First-principles data

| compound | symmetry | theory | shear modulus μ [GPa] | modulus of elasticity in tension [GPa] | ν | crystal density [g/cm^3] | inverse volume compressibility [GPa] | universal anisotropy |
|---|---|---|---|---|---|---|---|---|
| Pt₃Mg | Pm3̄m | r2SCAN meta-GGA | 85.8 | 226 | 0.32 | 16.7 | 205 | 0.54 |